compound	space group	case	functional	remark	result	lab value
rock-salt CsF(110) surface	-	8.5-Å-thick slab	RPBE	-	VBM depth below vacuum 5.0 eV	-
GeSe	-	tellurium at the selenium position in a sheet, substitution level 1/18	PET-OMat-S (machine-learned potential)	-	substitution energy E_sub 0.4 eV	-
TlI	Fm-3m	-	DFT-LDA	-	calculated band gap 2.0 eV	TlI (Cmcm): band gap 2.8 eV
orthorhombic TaMoS4	No. 59	2D slab, 1L	DFT-LDA	-	electronic density of states near the Fermi level (within about 0.2 eV) 0.446 states/eV per atom	-
monoclinic Sb2O5	No. 15	titanium at the antimony position, substitution level 1/8	DFT (r2SCAN)	doubtful	substitution energy E_sub -3.6 eV	-
Sc4In3N7	Cm	neutral N vacancy (site 7 of 7), 42-atom cell	DFT (PBEsol)	doubtful: the moment doesn't fit the electron count, so bands are partly filled on this k-mesh	net μ_spin per cell 0.590 Bohr magnetons; largest single-site spin moment (m_max) 0.056 Bohr magnetons	-
triclinic YLuSiGeO7	No. 1	-	DFT (r2SCAN)	-	average distance d_avg from Si to the 4 nearest atoms 1.638 angstrom	-
AgCd	-	slab model of the (11-20) surface, ~8 Å thick, outermost Ag replaced by Cu	DFT (PBEsol)	-	work function 4.1 eV	-
trigonal PbSi5	No. 156	gallium at the lead position, substitution level 1/4	SCAN	-	electronic density of states near the Fermi level (within about 0.4 eV) 0.087 states/eV per atom	-
EuMnO2	R-3m	(11-20) surface, 3.4 Å film	DFT (PBE)	not the ground state	mean nearest-neighbour distance 2.053 angstrom; separation of the film's two opposite outermost atomic planes 2.010 angstrom; closest atom–atom distance 1.983 angstrom	-
orthorhombic Ta3As2P	No. 44	-	MACE-MPA-0 (machine-learned potential)	-	G_Hill 124.0 GPa; Hill Young's modulus EH 308.9 GPa; Hill-averaged Poisson ratio 0.245; aggregate compressional wave velocity VP 5.553 km/s; polycrystalline shear wave velocity 3.225 km/s; Debye temperature from elastic constants 416.0 K	-
MgO2	Pa-3	neutral Mg vacancy, 24-atom cell, Mg-rich	MACE-MPA-0 (machine-learned potential)	-	formation energy 7.0 eV	-
orthorhombic ZrSnS4(110) surface	No. 74	10.2-Å-thick slab	DFT-LDA	-	mean nearest-neighbour distance 2.438 angstrom; separation of the film's two opposite outermost atomic planes 8.569 angstrom; closest atom–atom distance 2.387 angstrom	-
rhombohedral InGaN2	No. 160	neutral vacant gallium site, 28-atom cell, chemical potentials of the pure elements	PW91	doubtful: it includes the strain energy of another functional's geometry	formation energy 7.0 eV	-
orthorhombic AlIn2Ga3Sb6	No. 21	-	DFT (PBEsol)	-	E_f 0.0 eV per atom	-
Sn2GeSb6Te12	-	2D slab	DFT (PBE)	doubtful: the cell and its end members may not have kept one structure	mixing energy relative to isostructural GeSb2Te4 and SnSb2Te4 sheets 2.789 meV per atom	-